At the MACE-MPA-0 (machine-learned potential) level, CoPt$_2$Ni$_3$GeSi$_5$ (Pmm2) (remark: without LO-TO splitting) shows an ω$_{max}$(Γ) of 370 cm^-1.
At the r2SCAN+D3(BJ) level, C$_{23}$H$_{11}$F$_5$Te$_2$S$_2$ (P-1) shows a calculated E$_g$^dir of 1.678 eV.
At the GGA-PBEsol level, Mg$_2$CdZn$_2$Se$_5$ (I-4m2) (+1.2% uniaxial strain along [100]) shows a hole effective mass (harmonic mean over directions) of 0.338 m₀, an energy difference ΔE with respect to the unstrained lattice of 0.562 meV atom⁻¹ and a uniaxial stress (tension positive) of 0.654 GPa.
According to PET-OMat-S (machine-learned potential), Mg$_4$SiGe$_3$P$_2$As$_6$ (P1) (+1.5% uniaxial strain along [001]) has an energy difference ΔE with respect to the unstrained lattice of 1.141 meV atom⁻¹ and a uniaxial stress (tension positive) of 1.015 GPa.
According to MACE-MPA-0 (machine-learned potential), Ti4CuAl (P4/mmm) (-0.75% biaxial strain in the (110) plane) has an energy difference ΔE with respect to the unstrained lattice of 0.709 meV atom⁻¹ and an average in-plane stress (tensile positive) of -0.970 GPa.
According to SevenNet-l3i5 (machine-learned potential), Ti$_6$IrPd (Pm-3) has a G$_{Hill}$ of 37.78 GPa, an isotropic Young's modulus in the Voigt–Reuss–Hill (VRH) scheme of 105.1 GPa, a c$_{11}$ of 221.7 GPa, a c$_{12}$ of 130.7 GPa, a c$_{44}$ of 33.37 GPa and a Voigt-Reuss-Hill Poisson ratio ν$_{VRH}$ of 0.391.
Experiment gives BiFeO3 (perovskite) a saturation moment per atom of 0.01 μB (in a saturating field, 5 K, weak ferromagnetism of canted antiferromagnet, epitaxial film, SQUID magnetometry). According to mTASK, rhombohedral bismuth ferrite (R3c) (+2% biaxial strain in the (11-20) plane, other dimensions held) has a net spin moment of 0.00 Bohr magnetons per atom.
According to GGA-PBEsol, ScTaCo4Ga2 (P-6m2) has a formation energy from the elements of -0.32 eV atom⁻¹.
At the MS0 level, Hf$_3$TaBi$_2$As$_2$ (P3m1) shows a density of states within about 0.2 eV of the Fermi energy of 0.350 states/eV per atom.
At the GGA-PBEsol level, AgInSiSe$_4$ (I-4) (remark: doubtful) shows an ε$_∞$ (isotropic average) of 8.699 and a long-wavelength index of refraction (isotropic average) of 2.950.
According to AM05, TaRh3 (I4/mmm) has a density of states within about 0.2 eV of the Fermi energy of 0.728 states/eV per atom.
According to HISS, trimanganese silicide (Pm-3n) (at 4 GPa) has a net spin moment of 3.04 Bohr magnetons per atom.
At the WC level, Si$_4$GeSn$_3$ (P3m1) (+1.6% biaxial strain in the (0001) plane, other dimensions held) shows a density of states within about 0.2 eV of the Fermi energy of 0.034 states/eV per atom.
According to DD-r2SCANH, NaLi$_3$O$_4$ (P-1) (P-1 order with 56% unlike pairs) (remark: doubtful: the cells may differ in a second way, such as a distortion that only some of them made, so their differences needn't come from the stated change) has a calculated band gap of 6.91 eV.
According to GGA-PBEsol, Ni$_3$InSnS$_2$ (R-3m) (+1.5% biaxial strain in the (0001) plane) has a density of states within about 0.2 eV of the Fermi energy of 0.508 states/eV per atom, an energy difference ΔE with respect to the unstrained lattice of 3.363 meV atom⁻¹ and an average in-plane stress (tensile positive) of 2.233 GPa.
At the GGA-PBEsol level, KTl$_2$TaSe$_4$ (I-42m) shows a frequency of the lowest Γ-point optical mode (negative values denote imaginary frequencies) of 25.92 cm^-1.